At the WC level, rhombohedral HgSnAsBi (R3m) (under 4 GPa) shows an electronic density of states near the Fermi level (within about 0.2 eV) of 0.425 states/eV per atom.
According to r²SCAN, L10 NiCu (P4/mmm) ((001) plane strained biaxially by -2.4%, remaining dimensions unchanged) (remark: doubtful) has an electronic density of states near the Fermi level (within about 0.2 eV) of 0.944 states/eV per atom.